InYN₂ (P4/nmm, tetragonal), (100) surface, 6.9 Å thin film by PBEsol -> theoretical E_gap 0.3 eV
Ge₂SeTe (P2₁/m, monoclinic), nanosheet, 2 monolayers by revTPSS (remark: doubtful: the cells may differ in a second way, such as a distortion that only some of them made, so their differences needn't come from the stated change) -> theoretical E_gap 0.4 eV